Calculated properties

## cubic perovskite BaMoO3, Br_O defect, 1 in 24
r2SCAN meta-GGA results
mean density of states in a window of roughly ±0.4 eV centred on EF: 0.414 states/eV per atom

## K3TaSe2Po2 (space group Fmm2)
HSE06 hybrid DFT results
unit-cell parameter a: 11.26 Å
unit cell dimension b: 12.56 Å
c lattice constant: 8.741 Å

## Ti2CrCN2(001) slab (space group Immm), 13.3 Å film
HISS results
net magnetization: 0.46 Bohr magnetons per atom

## MgSnIn4S8 (space group R3m), Pb substituting for In (6-fold site), 1 in 8
WC results
mean density of states in a window of roughly ±0.4 eV centred on EF: 0.163 states/eV per atom

## MoVS3Se, I_S defect (site 2 of 3) in a sheet, 8.33% I
r²SCAN+SOC results
remark: doubtful
E_vac − EF: 5.98 eV

## ordered Ba0.5Ca0.5Te2(100) slab (space group P4/nbm), 6.9 Å film
GW (G0W0@PBEsol) results
computed VBM–CBM gap: 2.85 eV

## SnSi5C2Ge4 (space group P1), neutral V_Si defect (site 3 of 5), 24-atom cell, from the pure elements
PET-OMat-S (machine-learned potential) results
energy of formation: 1.31 eV

## PbNbF6 (space group Fm-3m)
r2SCAN meta-GGA results
mean density of states in a window of roughly ±0.4 eV centred on EF: 1.028 states/eV per atom